Calculated properties

MgZnSe2 (P3m1) / HSE06@PBE / theoretical E_g^dir: 2.652 eV